Computed values

r2SCAN+rVV10 gives orthorhombic RbKP3 (space group No. 69) a calculated E_gap of 0.90 eV.

PBEsol predicts that tetragonal Tl5Te2Br (space group No. 140) has an average volume per atom of 31.7 Å3/atom.

r2SCAN predicts that cubic Li3AuO (space group No. 221) has a net magnetic moment μ of 0.00 μB per atom.

r2SCAN predicts that rhombohedral Na2PbTeO6 (space group No. 148) has a density of 6.42 g/cc, an energy relative to the most stable decomposition products of 41 meV atom⁻¹ and an E_coh of 3.78 eV/atom.

HSE06 gives monoclinic CsCuTeO3 (space group No. 12) a calculated E_gap of 3.62 eV.

PBEsol predicts that orthorhombic Ti2NbO2N3 (space group No. 63) has an average volume per atom of 11.7 Å3/atom.

HSE06 gives trigonal BiPoI (space group No. 164) a calculated E_gap of 1.00 eV.

HSE06 gives orthorhombic K2SnAs2 (space group No. 72) a calculated min. direct gap of 1.87 eV.

r2SCAN gives monoclinic Na2HfO3 (sodium hafnate) (space group No. 12) a shear modulus of 62 GPa and an elastic modulus (E) of 153 GPa.

r2SCAN predicts that monoclinic NbMoO5(OH) (space group No. 7) has an energy relative to the most stable decomposition products of 11 meV atom⁻¹.

r2SCAN gives tetragonal KBe2P2 (space group No. 139) a formation energy of -0.45 eV/atom.

r2SCAN gives hexagonal LaPd2In (space group No. 194) a formation energy of -0.85 eV/atom.

HSE06+D3 gives TiSe2 (space group P63/mmc) a net magnetic moment μ of 0.00 μB per atom.

r2SCAN gives hexagonal B2S3 (boron sulfide) (space group No. 193) a formation energy of -0.40 eV/atom. Measurements on B2S3 (phase not stated) find a formation enthalpy of -56.6 kcal/mol, or -0.491 eV/atom (298 K).

r2SCAN predicts that Na2CdSnS4 (space group Pc) has a net magnetic moment μ of 0.00 μB per atom.

r2SCAN gives YPd2Ge2 (space group I4/mmm) a formation energy of -0.84 eV/atom.

r2SCAN+rVV10 gives cubic Tl3InCl4 (space group No. 229) a calculated min. direct gap of 1.56 eV.

r2SCAN gives trigonal Li5BaF7 (space group No. 159) a low-frequency dielectric constant of 12.6.

r2SCAN gives Ac2MgGeO6 (space group Fm-3m) an average volume per atom of 12.2 Å3/atom.

HSE06+D3 predicts that monoclinic KCN4 (space group No. 12) has a net magnetic moment μ of 0.00 μB per atom.

r2SCAN predicts that tetragonal strontium magnesium tungstate (temperature: 300) has a phonon thermal conductivity κ_ph in the direction where it is highest, from the Boltzmann equation with r2SCAN at 300 K of 2.95 W/m-K, a mean κ_lat at 300 K with no phonon–isotope scattering (r2SCAN phonon BTE) of 2.69 W/m-K, a relative weight of four-phonon processes in the scattering of heat-conducting phonons at 300 K (r2SCAN Boltzmann transport) of 19 % and a thermal-conductivity-weighted median phonon mean free path at 300 K from r2SCAN BTE calculations of 2.6 nm.

r2SCAN predicts that RbBiF6 (space group R-3) has a density of 5.07 g/cc, an energy relative to the most stable decomposition products of -88 meV atom⁻¹ and an E_coh of 3.44 eV/atom.

r2SCAN+U predicts that monoclinic Li5VOF5 (space group No. 12) has a net magnetic moment μ of 0.00 μB per atom.

r2SCAN gives RbMoO3F (space group P21) a formation energy of -2.43 eV/atom.

optB86b-vdW gives orthorhombic Na2AuP (space group No. 63) a net magnetic moment μ of 0.00 μB per atom.

r2SCAN gives orthorhombic Cd2PI (space group No. 33) an average volume per atom of 32.3 Å3/atom.

r2SCAN predicts that scheelite-type strontium molybdate (space group No. 88) has a formation energy of -2.77 eV/atom. As measured, it has a formation enthalpy of -370 kcal/mol (298 K).

r2SCAN predicts that dolomite-type barium titanium borate (space group No. 148) has a frequency of the highest optical mode at q = 0 neglecting LO–TO splitting of 1233 cm^-1, a Raman shift of the strongest line from 120 to 400 cm⁻¹ of 377 cm^-1, a scattering efficiency S of the strongest band at Raman shifts from 120 to 400 cm⁻¹ of 199.8 10⁻⁹ per cm and steradian, a total Raman scattering efficiency in the 120–400 cm⁻¹ range (excluding LO modes) of 390.7 10⁻⁹ per cm and steradian and a Raman area ratio A_peak/A_total (strongest peak within 120–400 cm⁻¹ over full spectrum) of 27 %.

HSE06 predicts that trigonal CaYAgS3 (space group No. 164) has a calculated E_gap of 0.00 eV.

a calculation of effective masses (r2SCAN on HSE06's structure, without spin-orbit coupling) predicts that BiCuW2O8 (space group P-1) has a minimum eigenvalue of the hole effective-mass tensor of 3.14 mₑ, a hole effective mass in the heaviest direction of 28.5 mₑ, an energy separation between the highest and second-highest valence bands at the VBM k-point of 0.63 eV, a minimum CB to CB+1 separation ΔE_min around the CBM of 0.29 eV and a smallest energy separation to the next band among states near the valence band maximum of 0.44 eV.

r2SCAN+rVV10 predicts that monoclinic Cs3RhClF5 (space group No. 8) has a formation energy of -2.50 eV/atom.

r2SCAN predicts that Cs2AgPbCl5 (space group Ima2) has a m_e* of 0.52 mₑ.